Computed values

According to r2SCAN ΔSCF on r2SCAN+rVV10 geometries, an Al atom (bonded to H and 3 Cl) of intact adsorbed AlCl3 on Si(100)-(2×1) with two H atoms per dimer, one at each end (adsorbed at a surface density of 0.85 × 10¹⁴ per cm²) (remark: not checked against measurements) has an Al 2p3/2 binding energy shift relative to Al bonded to 3 Cl in gas-phase AlCl3 of -2.78 eV, an initial-state component of the Al 2p3/2 binding energy shift with respect to Al coordinated by 3 Cl atoms in gaseous AlCl3 of -0.95 eV and a final-state contribution to the Al 2p3/2 core-level shift relative to Al bonded to 3 Cl in gas-phase AlCl3 of -1.83 eV.
At the r2SCAN+rVV10 level, bis(tert-butylimido)bis(dimethylamido)molybdenum adsorbed on a full inhibitor layer of (dimethylamino)trimethylsilane (bound by SiMe3(NMe2) → SiC5H14N* + ½ H2; 2.0 per nm²) on clean tungsten (110) surface (1.48 nm² of surface per supercell) (remark: not checked against measurements) shows an adsorption energy for molecular (undissociated) adsorption, negative if favorable of -0.70 eV.
According to LAK on r2SCAN geometries, an O atom (bonded to 1 In and 2 Ga at 1.85 to 2.20 Å) in amorphous In-Ga-Zn oxide (In:Ga:Zn = 3:2:1) (defect-free, quenched sample 2) (remark: such values missed their lab check; a learned potential made the glass) has an oxygen-17 quadrupolar coupling C_Q of 5.61 MHz.
At the r2SCAN level, B solute at the CSL-matched Ir(111)‖Ti(0001) interface (interfacial solute density of one atom per 1.02 nm², 16:13 surface cells in coincidence at 13.9°, titanium layer strained by 2.7% and 2.7%) (remark: not checked against measurements; an idealized interface, with no sites tried inside the Ti; the interface's composition is only metastable) shows a solute trapping energy at the most stable trap site relative to an interstitial site in bulk Ir, negative if trapped of -1.40 eV.
At the HSE06 + Boltzmann transport with a constant mean free path level, A15 V3As (Pm-3n) (r2SCAN structure) (remark: not checked against measurements; this method found a gap on its coarse mesh, which may be false) shows a three-axis-averaged transverse orbital Δρ/ρ(0) at Bℓ = 100 T nm (ℓ the mean free path) of 8.3 %, a three-axis-averaged transverse orbital Δρ/ρ(0) at Bℓ = 1000 T nm (ℓ the mean free path) of 160 %, an orbital Δρ∥/ρ0 averaged over three axes at Bℓ = 100 T·nm of 2.6 % and an orbital Δρ∥/ρ0 averaged over three axes at Bℓ = 1000 T·nm of 20 %.
At the r2SCAN ΔSCF level, an O atom (neighbours In at 2.04 Å (which has 6 O), In at 2.08 Å (6 O), In at 2.19 Å (6 O)) in amorphous In-Ga-Zn oxide (In:Ga:Zn = 3:1:2) (defect-free, quenched sample 7) (remark: not checked against measurements; a learned potential made the glass) shows an O 1s chemical shift in binding energy, referenced to the average of all O sites in the defect-free film of -0.39 eV.
At the transition-state theory on r2SCAN+rVV10 level, the reaction C5H15N2OSi* + H* → C5H16N2OSi at a full inhibitor layer of tris(dimethylamino)(methyl)silane (bound by SiMe(NMe2)3 + H* → SiC5H15N2* + C2H7N; 1.4 per nm²) on amorphous SiO2 with 4.1 OH per nm² (1.45 nm² cell) (remark: this method missed its lab check on layers' densities and losses; no saddle was found; one patch of a glass that a learned potential made; the slab has a lower form; with estimated vibrations) shows a log10(net TOF / s⁻¹) at 150 °C, without competing reactions of -39.4, a log10(net TOF / s⁻¹) at 250 °C, without competing reactions of -28.1, a log10(net TOF / s⁻¹) at 350 °C, without competing reactions of -20.4 and a log10(net TOF / s⁻¹) at 450 °C, without competing reactions of -14.8.
At the LDA level, polar o-HfO2 co-doped with cation-site Nb (3.12%) and anion-site N (1.56%) (zero pressure, single Hf31NbO63N SQS realization, lowest switching path found with all atoms free to move independently, 32 f.u.) (remark: not checked against measurements) shows a ΔEsw (switching barrier) of 58.0 meV per formula unit.
According to r2SCAN, a S dopant on a N site complexed with a H interstitial (S_{N}–H_{i}) in GaN (charge 0, Cs symmetry, local vibrational mode: the highest of 3, mainly a stretch of Ga-H) has a harm. freq. of 1884 cm^-1 and an ω_harm (defect H → D) of 1344 cm^-1.
According to r2SCAN, O_{i} diffusion in Ta2N (P-31m) (highest-energy TS for 3D migration, O coordination: 4 Ta + 3 N) has a shortest oxygen-tantalum distance of 1.97 Å, a shortest oxygen-nitrogen distance of 2.34 Å, a distance from O to the nearest ideal Ta lattice site of 1.76 Å and an O jump distance of 1.90 Å.
At the HSE06 on r2SCAN geometries level, an O atom (bonded to 3 In and 1 Zn; 3.95 Å from the defect) at interstitial H (charge -1; as a hydroxyl; nearest metals In at 2.3 Å, Zn at 2.3 Å, In at 2.4 Å, In at 2.5 Å and In at 2.9 Å) in amorphous indium-zinc oxide (2:1 In:Zn) (remark: such values missed their lab check; a learned potential made the glass; it may ionize in a larger cell; metals trap two of the electrons, and in HSE06 such forms are almost never as stable as charge +1; includes a lasting rearrangement of the glass; the sign means little, as η is near 1) shows an oxygen-17 quadrupolar coupling C_Q of 0.66 MHz.
At the ωB97M(2)//PBE0-D3(BJ) level, the gas-phase reaction Ga(NEtMe) → GaH + MeN=CHMe (remark: not checked against measurements) shows a 298 K reaction enthalpy of 159.8 kJ mol⁻¹.